* orthorhombic Ba3Sr4O7 (space group No. 71), Ba_{i}: r²SCAN with HSE06 band edges (remark: further charges may be stable) transition level above valence band (+2/+1) 3.80 eV, transition level below conduction band (+2/+1) 0.06 eV, transition level above valence band (+1/0) 3.85 eV, transition level below conduction band (+1/0) 0.00 eV
* hexagonal La2O3 (space group P-3m1), Sr on La's site next to a vacancy of La: PBE0 (remark: the host may rearrange around Sr_La–v_La(-2)) transition level above valence band (-2/-4) 2.19 eV